First-principles data

Calculations on CsPtF6 (R-3m) with r²SCAN yield an enthalpy of formation of -1.94 eV per atom.

With HSE06, we obtain for Li$_2$BeH$_4$ (P2$_1$/c, No. 14) a calculated bandgap of 5.66 eV.

Calculations on LaPtI (P-3m1) with r2SCAN+rVV10 yield an enthalpy of formation of -1.45 eV per atom.

Calculations on Ca$_3$Pd$_4$Sn$_4$ (I$\bar{4}$3m, No. 217) with r²SCAN yield an enthalpy of formation of -0.67 eV per atom.